Computed values

- C18H10FeN6Ni (space group Pnnm): r²SCAN+rVV10 mean Bader charge (H) 0.10 e
- triclinic C15H7NO3S (space group P-1, No. 2): r²SCAN+rVV10 mean Bader charge (H) 0.11 e
- tetragonal PaBaTl2F8 (space group I-4m2, No. 119): DFT (r2SCAN) mean Bader charge (Tl) 0.89 e, mean Bader charge (Ba) 1.74 e, mean Bader charge (Pa) 2.94 e, mean Bader charge (F) -0.81 e
- monoclinic CeNa2SbTe4 (space group P2/m, No. 10): r²SCAN+rVV10 mean Bader charge (Na) 0.85 e, mean Bader charge (Ce) 1.69 e, mean Bader charge (Sb) 0.75 e, mean Bader charge (Te) -1.03 e
- monoclinic Np8CrS17 (space group C2/m, No. 12): DFT (r2SCAN) mean Bader charge (Cr) 1.42 e, mean Bader charge (Np) 2.04 e, mean Bader charge (S) -1.05 e
- monoclinic VMnLi2Se4 (space group P2/m, No. 10): DFT (r2SCAN) mean Bader charge (Li) 0.90 e, mean Bader charge (Mn) 1.21 e, mean Bader charge (V) 1.44 e, mean Bader charge (Se) -1.11 e
- triclinic CrHgF6 (space group P-1, No. 2): r²SCAN+U mean Bader charge (Hg) 1.44 e, mean Bader charge (Cr) 2.34 e, mean Bader charge (F) -0.63 e
- C15H10Br2O (space group P-1): r²SCAN+rVV10 mean Bader charge (H) 0.13 e